Compound  Symmetry  System  Functional  Remark  Result
Sr2SiO4  Fddd  -  rigid-ion Morse (force field)  -  elastic Debye temperature 342.6 K
SnInCu  F-43m  Ga substitutional on In, 12.5% Ga  DFT (PBEsol)  doubtful  density of states within about 0.4 eV of the Fermi level 0.301 states/eV per atom
RhTa4(110) surface  I4/m  5.0 Å film  r2SCAN meta-GGA  -  density of states within about 0.2 eV of the Fermi level 1.441 states/eV per atom
Y2ScAu  Imm2  (100) surface, 10.7 Å film  DFT (PBEsol)  -  surface energy 1.30 J/m²
Ga4Ag2Sc3(010) surface  C2/m  8.8 Å film  HISS  -  density of states within about 0.2 eV of the Fermi level 0.270 states/eV per atom
Ga2TlCs3O6  C2/m  -  r2SCAN meta-GGA  -  formation energy -1.41 eV per atom
NbCu2Ga  P4/mmm  -  DFT (PBEsol)  -  density of states within about 0.4 eV of the Fermi level 0.509 states/eV per atom
ZnCsBr3(001) surface  C2/m  5.8 Å film  GAM  -  ionization potential 6.40 eV
Pt2Ta5Ti  P-4m2  neutral Ta antisite on the Ti site, 32-atom cell, from the pure elements  HSE06 hybrid DFT  doubtful: it includes the strain energy of another functional's geometry  formation energy 0.55 eV
Ta5Rh4Pd  P4/mmm  (110) surface, 8.0 Å film  r2SCAN meta-GGA  -  density of states within about 0.2 eV of the Fermi level 0.953 states/eV per atom
Sn3ZrSe8  P2/m  In substitutional on Sn (site 1 of 2), 1 in 9  r2SCAN+D3(BJ)  -  density of states within about 0.4 eV of the Fermi level 0.411 states/eV per atom
WP2  Cmc21  Zn substituting for W, 1 in 12  r2SCAN meta-GGA  -  density of states within about 0.4 eV of the Fermi level 0.206 states/eV per atom
Ga3Ni2Co  P4/mmm  -  DFT (PBEsol)  -  formation energy -0.38 eV per atom
NbTa2TiC4(100) surface  I-4m2  6.6 Å film  r2SCAN meta-GGA  -  work function 3.36 eV
CoZrGe(100) surface  P4/nmm  13.3 Å film  r2SCAN+rVV10  doubtful: it includes the strain energy of another functional's geometry  surface energy 2.37 J/m²
enargite Cu3AsS4  -  I substitutional on S (site 2 of 3), 1 in 16  DFT (PBEsol)  -  density of states within about 0.4 eV of the Fermi level 0.401 states/eV per atom
Mo2Ag3CuTe8  F222  -  rev-vdW-DF2  -  energy of mixing from Cu2MoTe4 and Ag2MoTe4 in the P-42m structure 0.040 meV/atom
GeSi8C(11-20) surface  R3m  7.4 Å film  r2SCAN meta-GGA  -  density of states within about 0.2 eV of the Fermi level 0.209 states/eV per atom
dimolybdenum nitride (Mo2N)  Pmmn  (100) surface, 4.3 Å film  r2SCAN meta-GGA  -  density of states within about 0.2 eV of the Fermi level 0.540 states/eV per atom
Ni6Fe5Cr(100) surface  C2/m  18.2 Å film  DFT (PBEsol)  doubtful  surface energy 2.49 J/m²
strontium yttrate (SrY2O4)  I41/amd  K substitutional on Sr, 1 in 4  r2SCAN meta-GGA  -  net spin moment of the cell 1 μB; largest spin moment on one atom 0.196 μB
SnCdPbTe3(100) surface  Imm2  6.6 Å film  HSE06 hybrid DFT  doubtful: it includes the strain energy of another functional's geometry  surface energy 0.45 J/m²
GaPt2Zr2(100) surface  C2/c  17.7 Å film  r2SCAN+SOC  -  work function 3.87 eV
Sr3CaZn2  P4mm  (110) surface, 5.4 Å film  r2SCAN meta-GGA  -  work function 2.65 eV